| compound | symmetry | case | method | result | experiment |
|---|---|---|---|---|---|
| Na2MnH6 | Fm-3m | - | PBEsol | atomic volume 10.7 Å³/atom | - |
| niobium nickel silicide (NbNiSi₂) | P4/nmm | - | TM | density of states N(E) averaged over approximately EF ± 0.2 eV 0.501 states/eV per atom; spin polarisation of the electronic states near the Fermi level -13.70 %; maximum local spin moment 0.349 μB | - |
| zirconium chromium oxide (Zr₃CrO) | Cmcm | - | PET-OMat-S (machine-learned potential) | modulus of rigidity (Hill average) 51.18 GPa; VRH Young's modulus 131.5 GPa; highest phonon frequency at q = 0 for the cell used in the calculation 402.0 cm^-1; polycrystalline Poisson's ratio ν (Hill average) 0.285; speed of sound (longitudinal, polycrystalline) 5.166 km/s; vt (polycrystal) 2.834 km/s | - |
| Co-Ga-In compound Co₃GaIn₃ | R3̄m | - | r2SCAN | atomic volume 15.9 Å³/atom | - |
| Y-Ti-Co compound YTi₂Co₃ | P4/mmm | (1 1 0) surface plane, 6.3 Å thick | r2SCAN+rVV10 | computed band gap 0.00 eV | - |
| Ni₅SiSe₂ | I4/mmm | - | LDA | computed band gap 0.00 eV | - |
| tetrataenite (FeNi) | - | - | PBEsol | volumetric mass density 8.840 g/cm3; ⟨dNN⟩ 2.467 Å; avg. distance from Ni to its 12 NNs 2.478 Å; avg. distance from Fe to its 12 NNs 2.478 Å | FeNi (tetrataenite, P4/mmm): density 8.28 g/cm³ |
| Rh-Cu-Ni-Al compound Rh₂CuNiAl₂ | Fmm2 | - | r2SCAN | volumetric mass density 6.907 g/cm3; ⟨dNN⟩ 2.454 Å; avg. distance from Cu to its 10 NNs 2.750 Å; avg. distance from Ni to its 10 NNs 2.740 Å | - |